Within HSE, germanium diarsenide (GeAs2) in Pa-3, No. 205 is found to have a volume of 20.4 Å³ per atom.